β-WB (Cmcm)
functional: r²SCAN-L
calculated energy band gap: 0.00 eV
observed: band gap = 0 eV (β, orthorhombic Bf CrB-type, metallic, no gap)

Cu2ZnZrS2Te2 (Fmm2), at p = 4 GPa
functional: mBEEF
calculated energy band gap: 1.42 eV

PtAu4 (I4/m), +1.5% (100) biaxial strain, out-of-plane dimension fixed
functional: PET-OMAD-S (machine-learned potential)
lowest optical-branch frequency at the BZ center (negative for an imaginary mode): 74.14 cm-1

Si (P43212)
functional: AM05
calculated energy band gap: 1.07 eV
observed: Si (diamond structure, Fd-3m): band gap = 1.12 eV

Mg2Zr2Hg (I4/mmm)
functional: HSE12
remark: without LO-TO splitting
highest phonon wavenumber at q = 0 (without LO–TO splitting): 253 cm-1

CaGaP (P4/nmm)
functional: r²SCAN
mass per unit volume: 3.328 g/cm3
mean nearest-neighbour (NN) spacing: 2.460 Å
cell parameter a: 4.069 Å
lattice parameter c: 8.488 Å
average Ca-site bond length (5 nearest neighbors): 2.886 Å

HfTiMoNi (F-43m)
functional: HSE
remark: without LO-TO splitting
highest phonon wavenumber at q = 0 (without LO–TO splitting): 243 cm-1

Li2SnO3 (Cmmm), +2.4% [100] uniaxial strain, lateral dimensions fixed
functional: r²SCAN
lowest optical-branch frequency at the BZ center (negative for an imaginary mode): 235.4 cm-1